First-principles data

Q: What does vdW-DF3-opt2 give for LiCuC2 (P4/mmm)?
A: The lowest optical phonon at the zone centre (negative if imaginary) is 163.7 cm⁻¹.

Q: What does MACE-MPA-0 (machine-learned potential) give for LuMn2Si2 (I4/mmm, tetragonal)?
A: The lowest optical phonon at the zone centre (negative if imaginary) is 113.2 cm⁻¹.

Task: estimate the hybrid DFT (HSE06) result for NaGaSTe (Cc, monoclinic).
Answer: lowest optical phonon at the zone centre (negative if imaginary) 45.32 cm⁻¹

Task: estimate the Stillinger-Weber (force field) result for Cd2ZnTe3 (Cmc21).
Answer: lowest optical phonon at the zone centre (negative if imaginary) 43.57 cm⁻¹

Task: estimate the r2SCAN+D3(BJ) result for LuAt3 (Cmcm).
Answer: lowest optical phonon at the zone centre (negative if imaginary) 20.12 cm⁻¹

Task: estimate the BEEF-vdW result for WP (I41md).
Answer: lowest optical phonon at the zone centre (negative if imaginary) 113.3 cm⁻¹

Task: estimate the PET-MAD-S 1.6+D3(BJ) (machine-learned potential) result for AlPSiS (P3m1).
Answer: lowest optical phonon at the zone centre (negative if imaginary) 102.8 cm⁻¹, mean lattice thermal conductivity at 300 K 43.45 W/(m K), lattice thermal conductivity across the c axis at 300 K 62.98 W/(m K), lattice thermal conductivity along the c axis at 300 K 4.410 W/(m K) and mean lattice thermal conductivity at 300 K with a single isotope of each element 44.34 W/(m K)

Task: estimate the SevenNet-l3i5 (machine-learned potential) result for BaHBrCl (Pm, monoclinic) (pressurized to 4 GPa).
Answer: lowest optical phonon at the zone centre (negative if imaginary) 40.23 cm⁻¹

Task: estimate the MACE-MPA-0 (machine-learned potential) result for Ge4Si (R3m).
Answer: lowest optical phonon at the zone centre (negative if imaginary) 50.07 cm⁻¹

Q: What does DFT (r2SCAN) give for In3Al4P7 (R3m, rhombohedral)?
A: The lowest optical phonon at the zone centre (negative if imaginary) is 39.00 cm⁻¹, the mean lattice thermal conductivity at 300 K is 32.90 W/(m K), the lattice thermal conductivity across the c axis at 300 K is 40.29 W/(m K), the lattice thermal conductivity along the c axis at 300 K is 18.13 W/(m K) and the mean lattice thermal conductivity at 300 K with a single isotope of each element is 33.01 W/(m K).

Q: What does LDA+U give for Heusler YCu2In?
A: The lowest optical phonon at the zone centre (negative if imaginary) is 110.5 cm⁻¹.

Q: What does DFT (PBEsol) give for ZnTlAlSe3Te (P1, triclinic) ((001) biaxial strain, ε = -1%)?
A: The lowest optical phonon at the zone centre (negative if imaginary) is 53.68 cm⁻¹.

Task: estimate the DFT (r2SCAN) result for Mg2AgGaTe4 (I-42m, tetragonal) (uniaxial [001] strain of +4.5%).
Answer: lowest optical phonon at the zone centre (negative if imaginary) 41.97 cm⁻¹

Task: estimate the DFT (PBEsol) result for MgZnS2 (P-4m2).
Answer: lowest optical phonon at the zone centre (negative if imaginary) 95.95 cm⁻¹, mean lattice thermal conductivity at 300 K 16.25 W/(m K), lattice thermal conductivity across the c axis at 300 K 17.17 W/(m K), lattice thermal conductivity along the c axis at 300 K 14.40 W/(m K) and mean lattice thermal conductivity at 300 K with a single isotope of each element 16.94 W/(m K)

Q: What does PET-OMat-S (machine-learned potential) give for Cd3Zn3S2Se4 (P3m1, trigonal) (uniaxial [1-100] strain of +0.8%)?
A: The lowest optical phonon at the zone centre (negative if imaginary) is 25.92 cm⁻¹.

Task: estimate the CHGNet 0.3.0 (machine-learned potential) result for Heusler Co2MnSb (Fm-3m).
Answer: lowest optical phonon at the zone centre (negative if imaginary) 75.78 cm⁻¹

Q: What does DFT (r2SCAN) give for ordered Cs0.5RbK0.5S (P-4m2, tetragonal) (+3.6% [100] uniaxial strain, lateral dimensions fixed)?
A: The lowest optical phonon at the zone centre (negative if imaginary) is 42.90 cm⁻¹, the mean electronic relative permittivity is 3.030 and the long-wavelength refractive index (mean over directions) is 1.741.

Task: estimate the DFT (r2SCAN) result for BeMg3STe3 (R3m, rhombohedral).
Answer: lowest optical phonon at the zone centre (negative if imaginary) 65.29 cm⁻¹

Task: estimate the SevenNet-l3i5 (machine-learned potential) result for K2EuCdBiSb (I2_12_12_1, orthorhombic).
Answer: lowest optical phonon at the zone centre (negative if imaginary) 35.09 cm⁻¹

Q: What does DFT (PBEsol) give for In7N3As3Sb (Imm2, orthorhombic) (uniaxial [001] strain of -1.6%)?
A: The lowest optical phonon at the zone centre (negative if imaginary) is 24.04 cm⁻¹.

Task: estimate the DFT (PBEsol) result for PbRuF6 (R-3, rhombohedral).
Answer: lowest optical phonon at the zone centre (negative if imaginary) 86.36 cm⁻¹

Task: estimate the DFT (LDA) result for MgGeO3 (magnesium metagermanate) (P2_1/m, monoclinic).
Answer: lowest optical phonon at the zone centre (negative if imaginary) 89.52 cm⁻¹

Q: What does DFT (PBEsol) give for SrAu2GeSn (Imm2, orthorhombic)?
A: The lowest optical phonon at the zone centre (negative if imaginary) is 35.75 cm⁻¹.

Task: estimate the DFT (PBEsol) result for SrCaSc4O8 (F-43m) (+2.25% biaxial strain in the (110) plane).
Answer: lowest optical phonon at the zone centre (negative if imaginary) 144.2 cm⁻¹

Q: What does MACE-MPA-0 (machine-learned potential) give for Mo2N (dimolybdenum nitride) (R-3m, rhombohedral) (pressurized to 2 GPa)?
A: The lowest optical phonon at the zone centre (negative if imaginary) is 127.6 cm⁻¹.

Task: estimate the hybrid DFT (HSE06) result for Pt4SiP (R-3m, rhombohedral).
Answer: lowest optical phonon at the zone centre (negative if imaginary) 92.73 cm⁻¹

Task: estimate the HSE06+D3 result for GaBr2I (P-1, triclinic) (pressurized to 2 GPa).
Answer: lowest optical phonon at the zone centre (negative if imaginary) 37.13 cm⁻¹

Q: What does DFT (PBEsol) give for tetragonal barium peroxide (I4/mmm, tetragonal) ((110) biaxial strain, ε = -1.5%)?
A: The lowest optical phonon at the zone centre (negative if imaginary) is 145.7 cm⁻¹.

Task: estimate the MACE-MPA-0 (machine-learned potential) result for Ti6Ga2C (Fm-3m, cubic).
Answer: lowest optical phonon at the zone centre (negative if imaginary) 98.82 cm⁻¹

Task: estimate the MACE-MPA-0 (machine-learned potential) result for luzonite Cu3AsS4 (uniaxial [100] strain of +1%).
Answer: lowest optical phonon at the zone centre (negative if imaginary) 77.51 cm⁻¹

Task: estimate the DFT (PBEsol) result for MgMo2Se4 (Fd-3m, cubic) (remark: not the ground state).
Answer: lowest optical phonon at the zone centre (negative if imaginary) 55.67 cm⁻¹

Task: estimate the r2SCAN+rVV10 result for Pb2TeBr2 (R-3m, rhombohedral).
Answer: lowest optical phonon at the zone centre (negative if imaginary) 41.01 cm⁻¹